DFT results

DFT-r2SCAN run on BiPdS in P2_13 finished: total magnetic moment per atom = 0.00 μ_B/atom
r²SCAN+rVV10 run on Ga2ScTe4 in R-3m finished: ρ_calc = 5.39 g cm⁻³, signed distance to the hull of all other phases (positive above) = 87 meV atom⁻¹, cohesive energy per atom = 3.59 eV atom⁻¹, electronic density of states at the Fermi level N(E_F) = 0.43 per eV per atom
DFT-r2SCAN run on Cu2KSe2 in I4/mmm finished: resistivity ρ at 300 K = 46.4 μΩ·cm
DFT-r2SCAN run on Sc2In in P63/mmc finished: absorption length at 30.4 nm (TDDFT) = 8.4 nm, absorption length at 58.4 nm (TDDFT) = 72.2 nm, R(30.4 nm) from TDDFT = 2.32 %, R(58.4 nm) from TDDFT = 0.30 %